Formula  Case  Functional  Remark  C_Q(¹⁷O) [MHz]
amorphous InGaZnO4 quenched at 270 K/ps  O atom (bonded to 2 In, 1 Ga and 1 Zn at 1.93 to 2.22 Å), quenched structure 4, no defects  LAK on r2SCAN geometries  such values missed their lab check; a learned potential made the glass  -2.45